With r2SCAN+rVV10, we obtain for a gain peak (mostly the O-H stretch of OH bonded to Si; the higher in wavenumber of 2 such) in the infrared difference spectrum (after less before, reacting groups only, field normal to the surface, 20 cm-1 line width) of the step Zn-O-H* + HfCl4 → Zn-O-HfCl3* + HCl (earlier: ZnMe2 binds at O-H and loses Me as CH4, then H2O replaces the grafted group's Me with OH, releasing CH4) on alpha-cristobalite SiO2 (101) surface carrying 4.9 × 10¹⁴ single silanols/cm² (supercell cross-section 1.6 nm²) (remark: such values missed their lab check in r2SCAN+rVV10; the product may have lower forms) a band position (harmonic approximation) of 3828 cm-1.

Calculations on the band of the bend of OH bonded to two Hf (mixed with the Hf-O stretch of OH bonded to Hf; the 5th highest in wavenumber of 7 such; one mode per cell) at the reacting site before the step O-H* + O-Hf(OH)3* → (O)2Hf(OH)2* + H2O (earlier: HfCl4 binds at O-H and loses Cl as HCl, then H2O replaces the grafted group's Cl with OH, releasing HCl (three times)) on hydroxylated m-HfO2(-111) (2.3 terminal OH and 2.3 μ-OH per nm²) (supercell cross-section 1.3 nm²) with r2SCAN+rVV10 (remark: such values missed their lab check in r2SCAN+rVV10) yield a band position (harmonic approximation) of 697 cm-1.